Relaxed structures from a DFT study of an O vacancy holding one H in amorphous In-La oxide (In:La = 5:1)

They can include metastable forms and reference structures, such as a clean host or a free molecule. Learned potentials proposed many of the starting structures, and made any amorphous part.

A periodic cell (In50La10O90), relaxed in r2SCAN:
150
Lattice="12.749 0 0 0 12.749 0 0 0 12.749" pbc="T T T"
In 8.696 0.507 0.092
O 0.328 6.578 0.081
La 6.15 10.251 0.233
In 3.651 3.694 0.269
In 9.659 3.929 0.408
In 7.785 6.857 0.434
O 3.037 6.072 0.518
In 5.491 0.528 0.937
O 11.253 8.424 1.002
O 7.193 1.769 1.068
O 5.816 6.709 1.134
O 8.024 8.903 1.222
In 11.754 12.217 1.236
O 12.556 3.244 1.273
In 1.083 4.98 1.257
O 9.482 5.921 1.43
O 9.555 11.911 1.432
O 1.054 0.228 1.537
In 3.632 7.853 1.702
La 2.68 11.385 1.711
O 5.184 3.758 1.798
O 1.786 8.951 1.756
O 2.405 3.301 2.05
O 9.578 2.778 2.085
O 6.512 11.845 2.333
In 9.975 9.227 2.397
O 4.08 0.639 2.476
O 4.805 9.509 2.572
In 0.82 1.931 2.704
O 11.8 10.487 2.722
In 7.601 2.568 2.882
In 5.739 5.494 2.907
O 0.773 5.974 3.043
O 11.727 0.539 3.21
In 6.773 8.919 3.199
In 4.045 2.695 3.288
In 8.427 11.975 3.291
La 0.264 8.236 3.36
In 9.17 5.924 3.542
O 4.254 6.942 3.489
O 7.258 6.951 3.636
O 10.582 7.635 3.668
O 8.566 9.959 3.726
In 10.649 2.265 3.881
O 7.399 4.359 3.877
O 8.751 1.162 4.042
O 5.885 1.885 4.137
In 5.362 12.541 4.059
O 10.486 4.421 4.269
O 12.712 2.817 4.364
O 3.58 11.452 4.411
In 12.609 4.863 4.495
In 11.867 11.563 4.521
O 4.555 4.458 4.594
O 2.679 1.829 4.746
O 2.23 8.264 4.91
In 3.99 9.435 4.859
In 3.271 6.235 5.133
O 7.109 12.006 5.144
O 6.034 9.097 5.224
O 12.13 9.46 5.423
In 6.181 3.409 5.637
O 10.136 11.821 5.621
O 1.745 4.955 5.717
O 9.103 6.485 5.714
In 2.493 0.029 5.825
In 10.655 7.952 5.778
O 0.841 11.611 5.753
O 12.006 6.201 5.983
O 10.329 2.048 6.134
In 8.675 0.587 6.155
La 6.939 6.978 6.275
In 2.561 3.136 6.406
In 7.442 10.433 6.465
La 9.965 4.575 6.621
O 8.925 8.987 6.721
In 1.101 9.586 6.673
O 7.088 1.808 6.87
O 7.472 4.541 6.882
O 4.416 6.535 6.974
O 3.228 9.678 7.001
O 4.18 12.634 6.996
O 4.602 3.032 7.056
O 1.308 1.627 7.398
In 0.68 5.642 7.548
In 11.884 1.898 7.568
O 12.054 4.012 7.669
O 1.4 7.66 7.774
O 11.3 8.167 7.822
La 10.663 10.88 7.778
O 8.363 11.976 7.841
O 6.131 9.956 7.955
In 5.31 1.251 8.141
O 2.202 4.214 8.321
In 3.397 7.809 8.305
In 4.263 10.956 8.35
In 7.909 3.002 8.443
O 7.445 7.266 8.614
O 0.231 10.263 8.602
In 9.464 7.878 8.652
O 11.531 0.252 8.841
O 9.926 2.819 8.923
La 4.514 4.569 9.032
O 9.711 5.737 9.011
In 1.758 2.437 9.39
In 12.738 8.25 9.385
O 3.886 2.11 9.547
O 9.602 9.759 9.472
O 6.999 1.556 9.642
O 6.823 4.316 9.625
O 0.138 6.002 9.638
O 4.323 9.11 9.642
O 5.335 12.324 9.557
In 11.317 4.5 9.743
In 6.437 8.787 9.67
O 2.784 11.469 9.925
In 7.445 12.145 9.922
O 3.432 6.43 10.04
O 12.449 2.721 10.125
In 7.997 5.884 10.344
In 10.479 1.324 10.424
La 0.418 11.85 10.583
In 3.788 0.374 10.948
O 1.55 8.337 10.93
O 7.241 10.186 10.928
O 9.332 12.335 10.924
O 1.71 1.107 11.05
O 6.489 7.24 11.149
O 11.586 8.379 11.099
In 1.632 6.147 11.194
In 3.087 9.778 11.234
O 4.811 4.507 11.473
La 6.625 2.902 11.65
O 9.12 7.344 11.56
La 9.726 9.854 11.701
O 9.162 2.29 11.827
O 10.998 4.746 11.802
In 4.72 6.575 11.947
O 1.755 4.05 11.961
O 11.719 0.802 12.16
In 0.32 2.401 12.176
O 6.84 12.489 12.18
O 7.873 4.843 12.259
O 11.787 10.859 12.333
O 4.482 1.82 12.361
O 1.631 10.708 12.404
In 10.979 6.746 12.452
O 4.29 8.673 12.547
In 0.301 9.026 12.68
O 4.217 11.703 12.667

A periodic cell (HIn50La10O89, charge +1), relaxed in r2SCAN:
150
Lattice="12.749 0 0 0 12.749 0 0 0 12.749" pbc="T T T"
In 8.687 0.515 0.099
In 0.231 9.105 0.139
La 6.127 10.233 0.217
In 3.684 3.683 0.295
In 9.676 3.946 0.405
In 7.822 6.875 0.41
O 3.082 6.008 0.612
In 5.49 0.514 0.937
O 11.209 8.365 1.019
O 7.186 1.763 1.064
O 5.848 6.734 1.138
In 1.132 5.008 1.25
O 8.038 8.919 1.194
O 12.594 3.275 1.264
In 11.726 12.263 1.27
O 9.486 5.921 1.423
O 1.058 0.225 1.534
O 9.542 11.928 1.45
In 3.604 7.844 1.728
La 2.693 11.393 1.735
O 5.224 3.752 1.809
O 1.755 8.957 1.824
O 9.582 2.771 2.07
O 2.428 3.302 2.056
O 6.496 11.828 2.336
In 9.961 9.222 2.417
O 4.077 0.637 2.475
O 4.789 9.509 2.546
In 0.842 1.941 2.699
O 11.795 10.458 2.727
In 7.598 2.579 2.872
In 5.753 5.507 2.902
O 0.749 5.988 3.018
O 11.73 0.535 3.217
In 6.756 8.918 3.188
In 4.059 2.697 3.297
In 8.412 11.977 3.297
In 9.17 5.924 3.532
O 4.276 6.968 3.519
La 0.257 8.222 3.469
O 7.265 6.96 3.641
O 10.572 7.64 3.688
O 8.541 9.955 3.73
In 10.641 2.262 3.875
O 7.409 4.364 3.88
O 8.74 1.17 4.04
O 5.886 1.883 4.142
In 5.359 12.541 4.061
O 12.707 2.811 4.35
O 10.482 4.421 4.261
O 3.574 11.445 4.398
In 12.605 4.853 4.468
In 11.855 11.558 4.52
O 4.57 4.468 4.593
O 2.679 1.837 4.746
O 2.233 8.253 4.941
In 3.987 9.43 4.857
In 3.287 6.217 5.141
O 6.027 9.097 5.222
O 7.101 12.011 5.151
O 12.101 9.479 5.477
In 6.181 3.405 5.641
O 10.116 11.82 5.603
O 1.746 4.948 5.709
O 9.093 6.486 5.72
O 0.842 11.613 5.737
In 2.492 0.034 5.811
In 10.632 7.953 5.793
O 12.032 6.229 5.931
O 10.324 2.043 6.133
In 8.662 0.591 6.154
La 6.93 6.964 6.261
In 2.553 3.136 6.415
In 7.434 10.431 6.458
La 9.948 4.568 6.601
O 8.929 9.001 6.749
In 1.106 9.616 6.679
O 7.076 1.806 6.882
O 7.472 4.536 6.882
O 4.411 6.512 7
O 3.228 9.685 7.005
O 4.171 12.643 6.994
O 4.593 3.048 7.066
O 1.297 1.636 7.396
In 0.658 5.65 7.515
In 11.874 1.902 7.568
O 12.036 4.026 7.661
O 1.392 7.664 7.775
O 11.29 8.097 7.833
La 10.653 10.895 7.766
O 8.368 11.971 7.848
O 6.127 9.968 7.957
In 5.298 1.258 8.148
O 2.178 4.233 8.347
In 3.394 7.819 8.277
In 4.263 10.967 8.347
In 7.899 3.004 8.448
O 7.432 7.265 8.611
O 0.227 10.268 8.598
In 9.445 7.876 8.66
O 11.533 0.254 8.85
O 9.92 2.81 8.922
La 4.496 4.578 9.034
O 9.689 5.72 9.005
In 12.726 8.263 9.345
In 1.749 2.421 9.388
O 3.872 2.112 9.55
O 9.709 9.736 9.505
O 6.797 4.318 9.617
O 0.102 6.024 9.622
O 4.328 9.092 9.63
O 5.324 12.329 9.564
O 6.996 1.558 9.655
In 11.282 4.483 9.726
In 6.436 8.789 9.664
O 2.771 11.454 9.93
In 7.437 12.151 9.925
O 12.452 2.736 10.124
O 3.363 6.471 10.087
In 7.982 5.885 10.329
In 10.466 1.321 10.426
H 1.689 8.452 10.575
La 0.388 11.842 10.595
O 7.264 10.179 10.916
O 9.325 12.333 10.934
In 3.776 0.368 10.952
O 1.69 1.079 11.045
In 1.606 5.952 11.102
O 6.497 7.255 11.168
O 11.81 8.458 11.17
In 3.053 9.732 11.184
O 4.801 4.52 11.473
O 9.189 7.362 11.506
La 6.631 2.913 11.653
La 9.721 9.875 11.719
O 9.16 2.302 11.829
O 11.05 4.753 11.807
O 1.787 3.998 11.944
In 4.725 6.569 11.984
O 11.707 0.81 12.16
In 0.313 2.394 12.176
O 7.895 4.863 12.236
O 6.836 12.455 12.194
O 4.49 1.812 12.359
In 11.045 6.757 12.395
O 1.604 10.595 12.371
O 11.758 10.889 12.416
O 4.211 8.638 12.539
O 0.448 6.634 12.726
O 4.187 11.686 12.667

A periodic cell (HIn50La10O89, charge +1), relaxed in HSE06:
150
Lattice="12.749 0 0 0 12.749 0 0 0 12.749" pbc="T T T"
In 8.659 0.514 0.089
In 0.219 9.113 0.145
La 6.128 10.251 0.238
In 3.683 3.681 0.291
In 9.664 3.955 0.408
In 7.837 6.87 0.411
O 3.083 6.029 0.598
In 5.483 0.541 0.931
O 11.2 8.363 1.002
O 7.18 1.785 1.059
O 5.883 6.694 1.121
O 12.607 3.281 1.207
In 1.14 5.015 1.24
O 8.028 8.913 1.201
In 11.712 12.255 1.272
O 9.457 5.908 1.447
O 9.538 11.971 1.439
O 1.044 0.196 1.553
In 3.606 7.85 1.73
La 2.696 11.4 1.72
O 5.184 3.746 1.816
O 1.758 8.964 1.831
O 2.419 3.289 2.049
O 9.586 2.804 2.089
O 6.505 11.856 2.32
In 9.971 9.191 2.424
O 4.083 0.64 2.476
In 0.807 1.952 2.629
O 4.828 9.477 2.553
O 11.772 10.45 2.743
In 7.615 2.566 2.876
In 5.757 5.484 2.887
O 0.712 5.984 2.998
O 11.715 0.529 3.212
In 6.771 8.893 3.206
In 4.048 2.694 3.304
In 8.41 11.971 3.27
In 9.169 5.913 3.546
O 4.254 6.886 3.462
La 0.293 8.219 3.486
O 7.262 6.945 3.668
O 10.585 7.631 3.695
O 8.546 9.961 3.696
In 10.641 2.26 3.883
O 7.399 4.352 3.855
O 8.751 1.147 4.035
In 5.39 12.549 4.035
O 5.895 1.88 4.134
O 12.705 2.826 4.277
O 10.479 4.42 4.288
O 3.633 11.448 4.412
In 12.607 4.854 4.464
In 11.868 11.557 4.522
O 4.58 4.444 4.611
O 2.725 1.841 4.793
O 2.292 8.233 4.916
In 4.002 9.445 4.899
In 3.309 6.205 5.132
O 7.115 11.988 5.144
O 6.029 9.071 5.244
O 12.15 9.452 5.465
In 6.177 3.384 5.644
O 1.759 4.947 5.707
O 9.104 6.502 5.742
O 0.88 11.604 5.699
O 10.181 11.845 5.659
In 2.52 0.025 5.787
In 10.653 7.955 5.789
O 12.044 6.215 5.932
In 8.668 0.58 6.148
O 10.32 2.053 6.141
La 6.93 6.929 6.253
In 2.569 3.144 6.43
In 7.423 10.431 6.482
La 9.954 4.576 6.604
O 8.954 9.042 6.734
In 1.099 9.642 6.71
O 7.077 1.788 6.886
O 7.494 4.509 6.853
O 4.411 6.527 6.988
O 3.211 9.694 7.018
O 4.607 3.054 7.092
O 4.12 12.649 7.056
O 1.26 1.677 7.396
In 0.661 5.644 7.513
In 11.85 1.919 7.593
O 12.014 4.041 7.677
O 1.386 7.669 7.781
O 11.28 8.095 7.825
La 10.632 10.917 7.801
O 8.367 11.976 7.85
O 6.125 10.021 7.991
In 5.286 1.262 8.16
O 2.179 4.237 8.343
In 3.384 7.805 8.272
In 7.89 2.999 8.441
In 4.245 10.971 8.375
O 7.423 7.299 8.586
In 9.426 7.887 8.612
O 0.209 10.268 8.61
O 11.526 0.269 8.869
O 9.902 2.814 8.943
O 9.678 5.744 9.013
La 4.478 4.559 9.068
In 12.704 8.258 9.334
In 1.74 2.417 9.364
O 3.852 2.117 9.548
O 9.697 9.711 9.511
O 6.796 4.326 9.599
O 0.102 6.028 9.618
O 4.315 9.077 9.615
O 5.311 12.345 9.578
O 6.982 1.568 9.658
In 11.268 4.499 9.726
In 6.424 8.798 9.668
In 7.414 12.153 9.934
O 2.779 11.437 9.968
O 12.459 2.768 10.113
O 3.359 6.459 10.086
In 7.975 5.898 10.318
In 10.454 1.314 10.438
H 1.69 8.433 10.582
La 0.398 11.846 10.624
O 7.248 10.178 10.928
O 9.299 12.337 10.93
In 3.771 0.373 10.956
O 1.688 1.083 11.023
In 1.605 5.954 11.096
O 6.483 7.24 11.132
O 11.821 8.461 11.167
In 3.042 9.693 11.182
O 4.811 4.518 11.483
O 9.183 7.368 11.531
La 6.642 2.931 11.643
La 9.716 9.86 11.706
O 11.015 4.771 11.799
O 9.169 2.292 11.85
O 1.8 4.011 11.944
In 4.739 6.563 11.998
O 11.738 0.802 12.13
In 0.315 2.409 12.132
O 7.909 4.862 12.21
O 6.822 12.457 12.204
O 4.499 1.823 12.341
In 11.052 6.765 12.374
O 1.606 10.575 12.373
O 11.751 10.887 12.422
O 4.229 8.646 12.543
O 0.444 6.619 12.712
O 4.187 11.709 12.698

A periodic cell (In50La10O90), relaxed in HSE06:
150
Lattice="12.749 0 0 0 12.749 0 0 0 12.749" pbc="T T T"
In 8.668 0.506 0.081
O 0.322 6.565 0.067
In 3.648 3.688 0.267
La 6.15 10.265 0.251
In 9.649 3.935 0.41
In 7.8 6.852 0.436
O 3.037 6.101 0.494
In 5.484 0.551 0.93
O 11.249 8.421 0.991
O 7.186 1.789 1.063
O 5.85 6.672 1.114
O 12.563 3.246 1.217
In 1.082 4.982 1.246
O 8.018 8.898 1.226
In 11.741 12.204 1.239
O 9.464 5.915 1.446
O 9.553 11.954 1.42
O 1.037 0.192 1.56
In 3.634 7.86 1.702
La 2.683 11.387 1.695
O 5.143 3.751 1.802
O 1.795 8.961 1.772
O 2.392 3.286 2.044
O 9.579 2.813 2.104
O 6.52 11.869 2.317
In 9.988 9.197 2.405
O 4.088 0.641 2.474
In 0.782 1.937 2.637
O 4.844 9.475 2.582
O 11.775 10.481 2.741
In 7.616 2.554 2.886
In 5.744 5.471 2.89
O 0.726 5.971 3.021
O 11.712 0.535 3.208
In 6.791 8.896 3.216
In 4.033 2.691 3.294
In 8.425 11.97 3.262
O 4.226 6.852 3.423
La 0.3 8.236 3.38
In 9.175 5.917 3.553
O 7.259 6.936 3.657
O 10.594 7.63 3.68
O 8.573 9.966 3.692
O 7.389 4.346 3.85
In 10.648 2.265 3.889
O 8.761 1.138 4.036
In 5.393 12.548 4.032
O 5.894 1.881 4.129
O 12.709 2.832 4.293
O 10.483 4.423 4.293
O 3.642 11.455 4.426
In 12.612 4.864 4.494
In 11.878 11.565 4.525
O 4.566 4.434 4.611
O 2.724 1.834 4.792
O 2.294 8.241 4.884
In 4.006 9.45 4.898
In 3.297 6.225 5.124
O 7.123 11.982 5.137
O 6.038 9.07 5.245
O 12.18 9.431 5.416
In 6.178 3.39 5.64
O 1.76 4.956 5.716
O 9.117 6.498 5.731
O 0.878 11.602 5.713
O 10.202 11.843 5.679
In 2.519 0.021 5.799
In 10.679 7.953 5.781
O 12.018 6.188 5.987
In 8.68 0.575 6.149
O 10.324 2.056 6.141
La 6.947 6.951 6.271
In 2.578 3.145 6.419
In 7.433 10.432 6.487
La 9.97 4.582 6.622
O 8.944 9.018 6.708
In 1.093 9.612 6.709
O 7.09 1.791 6.875
O 7.497 4.514 6.853
O 4.421 6.552 6.962
O 3.21 9.689 7.012
O 4.617 3.04 7.081
O 4.128 12.644 7.057
O 1.27 1.668 7.396
In 0.683 5.639 7.548
In 11.858 1.915 7.593
O 12.032 4.028 7.686
O 1.398 7.665 7.779
O 11.295 8.173 7.822
La 10.644 10.898 7.816
O 8.362 11.978 7.841
O 6.125 10.004 7.983
In 5.298 1.256 8.152
O 2.202 4.216 8.318
In 3.393 7.794 8.298
In 7.899 2.998 8.436
In 4.246 10.961 8.374
O 7.441 7.299 8.591
In 9.45 7.888 8.614
O 0.215 10.267 8.616
O 11.525 0.267 8.86
O 9.908 2.82 8.94
O 9.701 5.757 9.019
La 4.493 4.55 9.067
In 1.746 2.429 9.361
In 12.729 8.246 9.386
O 3.865 2.113 9.544
O 9.587 9.739 9.479
O 6.984 1.567 9.646
O 6.82 4.324 9.608
O 0.141 6.006 9.635
O 4.309 9.098 9.628
O 5.324 12.339 9.567
In 11.306 4.519 9.744
In 6.425 8.797 9.671
In 7.424 12.148 9.929
O 3.428 6.424 10.04
O 2.79 11.457 9.961
O 12.455 2.753 10.114
In 7.989 5.896 10.333
In 10.468 1.318 10.434
La 0.426 11.855 10.613
In 3.784 0.379 10.949
O 1.536 8.336 10.933
O 7.224 10.186 10.938
O 9.306 12.34 10.919
O 1.706 1.112 11.027
O 6.473 7.226 11.109
O 11.585 8.382 11.098
In 1.636 6.154 11.194
In 3.08 9.749 11.234
O 4.818 4.503 11.483
La 6.636 2.919 11.641
O 9.112 7.349 11.578
La 9.721 9.839 11.69
O 9.171 2.28 11.848
O 10.966 4.762 11.795
O 1.766 4.061 11.973
In 4.734 6.568 11.958
O 11.749 0.794 12.13
In 0.321 2.417 12.132
O 7.887 4.843 12.236
O 6.827 12.487 12.191
O 4.49 1.827 12.343
O 11.781 10.856 12.338
In 10.979 6.752 12.441
O 1.632 10.687 12.407
O 4.305 8.684 12.552
In 0.29 9.026 12.677
O 4.216 11.72 12.691

A periodic cell (HIn50La10O89, charge +1), relaxed in r2SCAN:
150
Lattice="12.749 0 0 0 12.749 0 0 0 12.749" pbc="T T T"
In 8.719 0.498 0.081
La 6.024 10.181 0.107
O 0.354 6.638 0.194
In 0.182 9.158 0.206
In 3.656 3.613 0.254
In 9.694 3.948 0.404
In 7.872 6.901 0.408
O 3.029 6.024 0.547
In 5.53 0.492 0.939
O 11.05 8.493 0.937
O 7.227 1.731 1.07
O 5.914 6.742 1.121
O 7.977 8.955 1.175
O 12.592 3.279 1.328
In 11.735 12.3 1.294
In 1.136 4.989 1.352
O 9.542 5.947 1.418
O 1.052 0.281 1.521
O 9.564 11.938 1.463
In 3.541 7.859 1.638
O 5.236 3.75 1.744
La 2.683 11.429 1.684
O 1.73 8.978 1.892
O 9.604 2.817 2.096
O 2.443 3.3 2.057
O 6.484 11.799 2.349
O 4.105 0.675 2.469
In 10.019 9.268 2.493
O 4.758 9.489 2.49
In 0.864 1.945 2.756
In 5.811 5.489 2.85
O 11.852 10.481 2.76
In 7.628 2.577 2.869
In 6.791 8.927 3.105
O 11.736 0.563 3.238
O 0.919 5.973 3.159
In 4.095 2.695 3.27
O 4.27 6.889 3.344
In 8.39 11.983 3.276
In 9.234 5.95 3.535
O 7.319 6.973 3.606
La 0.354 8.209 3.603
O 10.67 7.664 3.72
O 8.56 9.969 3.739
In 10.656 2.292 3.9
O 7.442 4.373 3.865
O 8.765 1.162 4.037
O 5.928 1.893 4.136
In 5.367 12.566 4.054
O 10.532 4.451 4.288
O 3.554 11.478 4.314
O 12.724 2.811 4.409
O 4.613 4.426 4.529
In 11.834 11.602 4.545
In 12.645 4.853 4.555
In 4.012 9.46 4.624
O 2.694 1.84 4.74
In 3.298 6.1 4.949
O 2.427 8.142 5.01
O 6.02 9.105 5.133
O 7.096 12.011 5.154
O 12.135 9.514 5.494
In 6.218 3.417 5.63
O 9.156 6.503 5.71
O 10.121 11.831 5.671
In 2.53 0.014 5.78
O 1.785 4.927 5.754
O 0.782 11.745 5.792
In 10.672 7.982 5.857
O 12.102 6.289 5.977
In 8.655 0.585 6.145
O 10.322 2.067 6.15
La 6.993 6.99 6.225
In 2.569 3.108 6.445
In 7.365 10.42 6.47
La 9.98 4.59 6.641
O 4.495 6.453 6.809
O 8.897 9.003 6.77
In 0.98 9.825 6.821
O 3.104 9.991 6.843
O 7.097 1.814 6.88
O 7.507 4.545 6.875
O 4.205 12.675 6.973
O 4.627 3.065 7.058
O 1.317 1.661 7.45
In 11.907 1.927 7.563
In 0.74 5.697 7.564
In 3.476 8.051 7.55
O 12.089 4.061 7.668
O 1.431 7.763 7.76
O 5.925 9.832 7.846
O 11.321 8.194 7.905
La 10.57 10.955 7.869
O 8.268 11.939 7.855
In 5.322 1.266 8.153
In 7.926 2.996 8.448
O 2.237 4.254 8.373
In 4.202 11.01 8.362
O 7.452 7.26 8.594
In 9.463 7.903 8.717
O 0.164 10.364 8.7
O 11.513 0.298 8.851
O 9.942 2.86 8.929
La 4.542 4.571 8.998
O 9.729 5.752 9.014
In 1.775 2.462 9.436
In 0.076 8.293 9.425
O 4.136 8.728 9.432
O 3.893 2.104 9.549
O 6.822 4.306 9.617
In 6.297 8.705 9.601
O 9.65 9.759 9.567
O 5.319 12.32 9.554
O 7.01 1.549 9.654
In 11.337 4.518 9.737
O 0.173 6.041 9.666
H 3.569 7.333 9.947
O 2.806 11.329 9.973
In 7.429 12.139 9.954
O 12.468 2.745 10.147
O 3.419 6.395 10.247
In 7.998 5.884 10.321
In 10.482 1.36 10.426
La 0.396 11.879 10.668
O 7.137 10.136 10.812
O 9.35 12.337 10.911
In 3.779 0.309 10.97
In 2.684 9.367 11.006
O 1.723 1.091 11.076
O 6.479 7.221 11.13
O 11.81 8.444 11.214
In 1.565 6.083 11.296
O 4.808 4.461 11.461
O 9.183 7.37 11.492
La 6.646 2.905 11.664
O 9.17 2.305 11.835
O 11.067 4.761 11.813
La 9.696 9.884 11.78
O 1.759 4.029 11.963
In 4.803 6.476 12.068
O 11.702 0.847 12.182
In 0.309 2.427 12.214
O 7.913 4.873 12.246
O 6.881 12.414 12.18
O 4.525 1.783 12.341
In 11.017 6.765 12.439
O 4.144 8.605 12.425
O 1.617 10.606 12.398
O 11.745 10.934 12.43
O 4.224 11.752 12.727

A periodic cell (HIn50La10O89, charge +1), relaxed in HSE06:
150
Lattice="12.749 0 0 0 12.749 0 0 0 12.749" pbc="T T T"
In 8.681 0.492 0.069
La 6.02 10.201 0.115
O 0.337 6.631 0.178
In 0.17 9.151 0.198
In 3.653 3.611 0.257
In 9.681 3.953 0.404
In 7.874 6.893 0.409
O 3.02 6.047 0.535
In 5.513 0.518 0.932
O 11.026 8.508 0.915
O 7.215 1.75 1.065
O 5.938 6.68 1.111
O 7.918 8.945 1.159
O 12.597 3.283 1.264
In 1.135 4.994 1.333
In 11.724 12.294 1.286
O 9.525 5.946 1.429
O 9.562 11.979 1.446
O 1.038 0.245 1.543
In 3.54 7.857 1.645
La 2.678 11.426 1.673
O 5.191 3.737 1.759
O 1.735 8.977 1.903
O 9.602 2.854 2.114
O 2.427 3.289 2.054
O 6.495 11.829 2.327
O 4.106 0.674 2.472
In 10.073 9.251 2.521
O 4.791 9.45 2.516
In 0.821 1.958 2.68
In 5.813 5.46 2.844
O 11.849 10.487 2.779
In 7.639 2.562 2.872
O 0.854 5.973 3.125
In 6.821 8.896 3.103
O 11.715 0.562 3.227
In 8.392 11.978 3.244
In 4.079 2.688 3.281
O 4.247 6.814 3.303
In 9.243 5.944 3.542
O 7.326 6.954 3.622
La 0.408 8.201 3.635
O 10.701 7.657 3.733
O 8.58 9.975 3.683
O 7.43 4.356 3.845
In 10.653 2.294 3.905
O 8.774 1.14 4.029
In 5.402 12.572 4.024
O 5.934 1.888 4.131
O 12.724 2.827 4.333
O 10.53 4.452 4.31
O 3.622 11.471 4.33
O 4.627 4.405 4.548
In 11.849 11.616 4.549
In 12.649 4.854 4.55
In 4.056 9.457 4.631
O 2.742 1.843 4.79
In 3.347 6.091 4.973
O 2.491 8.132 4.987
O 6.05 9.085 5.143
O 7.115 11.987 5.141
O 12.179 9.498 5.493
In 6.22 3.399 5.635
In 2.567 0.001 5.748
O 1.803 4.929 5.744
O 9.174 6.516 5.719
O 10.179 11.854 5.721
O 0.822 11.74 5.753
In 10.701 7.981 5.861
O 12.117 6.275 5.979
In 8.662 0.574 6.135
O 10.32 2.076 6.153
La 7.012 6.985 6.224
In 2.581 3.115 6.459
In 7.36 10.423 6.494
La 9.982 4.597 6.64
O 7.534 4.521 6.85
O 4.51 6.496 6.801
O 8.906 9.022 6.757
In 0.973 9.864 6.848
O 7.102 1.797 6.883
O 3.087 9.985 6.871
O 4.152 12.684 7.036
O 4.642 3.072 7.08
O 1.271 1.709 7.45
In 11.874 1.947 7.597
In 0.74 5.689 7.564
In 3.451 8.05 7.561
O 12.063 4.08 7.685
O 1.418 7.761 7.753
O 11.315 8.198 7.903
O 5.925 9.881 7.875
La 10.553 10.972 7.905
O 8.268 11.943 7.856
In 5.31 1.272 8.162
In 7.919 2.993 8.44
O 2.237 4.26 8.364
In 4.186 11.013 8.385
O 7.449 7.288 8.581
In 9.453 7.911 8.686
O 0.147 10.37 8.714
O 11.501 0.309 8.87
O 9.928 2.856 8.946
La 4.523 4.537 9.044
O 9.717 5.769 9.023
In 1.763 2.456 9.407
In 0.066 8.289 9.421
O 4.139 8.707 9.429
O 3.876 2.122 9.546
O 6.822 4.311 9.603
In 6.288 8.71 9.603
O 9.635 9.74 9.573
O 5.302 12.34 9.564
O 6.996 1.56 9.653
In 11.325 4.538 9.738
O 0.177 6.045 9.666
H 3.585 7.31 9.951
O 2.813 11.309 10.005
In 7.404 12.143 9.958
O 12.474 2.778 10.132
In 7.988 5.893 10.313
O 3.427 6.38 10.257
In 10.469 1.348 10.44
La 0.41 11.874 10.694
O 7.111 10.142 10.818
O 9.318 12.339 10.909
In 3.774 0.316 10.973
O 1.722 1.095 11.049
In 2.681 9.339 11.018
O 6.461 7.203 11.101
O 11.803 8.442 11.209
In 1.567 6.106 11.296
O 4.82 4.457 11.481
O 9.169 7.372 11.513
La 6.656 2.916 11.655
O 11.033 4.775 11.806
La 9.693 9.866 11.772
O 9.178 2.29 11.856
O 1.768 4.05 11.972
O 11.739 0.84 12.149
In 4.808 6.473 12.078
In 0.31 2.447 12.163
O 7.925 4.866 12.225
O 6.855 12.424 12.181
O 4.525 1.793 12.325
In 11.008 6.769 12.432
O 4.158 8.612 12.445
O 1.608 10.589 12.41
O 11.737 10.93 12.431
O 4.211 11.772 12.744
